[DFT-r2SCAN] BaYB12 [Fm-3m, cubic]: interband ε2 (3 eV) = 4.1, interband ε2 (5 eV) = 8.8
[r2SCAN+rVV10] CH3ClN4O4 [P21/c, monoclinic]: distance to the next valence band = 0.00 eV
[r2SCAN+U] AgFe(SeO4)2 [C2/m]: elastic constant (C11) = 79.3 GPa, elastic constant (C12) = 44.7 GPa, elastic constant (C13) = 26.0 GPa, elastic constant (C22) = 164 GPa, elastic constant (C23) = 42.3 GPa, elastic constant (C33) = 60.1 GPa
[DFT-r2SCAN] Mg3Ni2PdIn3 [P-62m]: colour CIELAB (L*) = 78, colour CIELAB (a*) = 2, colour CIELAB (b*) = -6, colour CIELAB (C*) = 6
[r2SCAN+rVV10] NiVTe4 [C2/m, monoclinic]: quadrupole coupling size (V) = 5.49 MHz, highest NQR line (V) = 1.10 MHz
[DFT-r2SCAN] MgGa4Sn [P-1, triclinic]: formation energy = 0.03 eV/atom
[DFT-HSE06] RbK2Au3P2 [R-3m, rhombohedral]: calculated band gap = 1.66 eV
[DFT-r2SCAN] LiMgIrO4 [Imma, orthorhombic]: mean Bader charge (Li) = 0.91 e, mean Bader charge (Mg) = 1.75 e, mean Bader charge (Ir) = 2.00 e, mean Bader charge (O) = -1.17 e